Computed values

* RbSb2TlZn2 [P-3m1, No. 164]: DFT (r2SCAN) atomic volume 31.6 A^3/atom